DFT results

According to BLYP, SnPbIn₂KRb (Imm2) has an energy of mixing ΔE_mix (reference states: Rb₂In₂PbSn and K₂In₂PbSn, both in space group P4mm) of 1.993 meV per atom.
At the r2SCAN+rVV10 level, Sn₂Pb₂In₄K₃Rb (I4mm) shows an energy of mixing ΔE_mix (reference states: Rb₂In₂PbSn and K₂In₂PbSn, both in space group P4mm) of 1.638 meV per atom.
According to DFT (LDA), KRb3In4Pb2Sn2 (I4mm) (remark: doubtful: it includes the strain energy of another functional's geometry) has an energy of mixing ΔE_mix (reference states: Rb₂In₂PbSn and K₂In₂PbSn, both in space group P4mm) of 1.179 meV per atom.